First-principles data

r2SCAN+rVV10 predicts that PdTl3I (Pm-3m) has a theoretical electronic band gap of 0.00 eV.
LDA gives orthorhombic Y2Pt (No. 62) a theoretical electronic band gap of 0.00 eV.
r2SCAN+rVV10 predicts that tetragonal CaGeN (No. 129) has a theoretical electronic band gap of 0.00 eV.
HSE06 gives Ruddlesden-Popper Ba2SnO4 (I4/mmm) a theoretical electronic band gap of 4.45 eV.